Computed values

Calculations on La3Pd2CuIn3 (space group P31m) with PBEsol yield a DOS near EF (about ±0.4 eV) of 0.604 states/eV per atom. With r2SCAN+SOC, we obtain for a neutral Al-site vacancy (V(Al)) (site 2 of 2) in PdAl3 (space group Pnma) (32-atom cell) a DOS near EF (about ±0.4 eV) of 0.291 states/eV per atom. With LAK, we obtain for Mg2Pd6B (space group Fm-3m) (remark: doubtful: it includes the strain energy of another functional's geometry) a heat of formation of -0.5 eV atom⁻¹. Calculations on the (11-20) facet of Co3PdNi2 (space group P3m1) (5.1 Å film) with r2SCAN yield a work function Φ of 4.4 eV.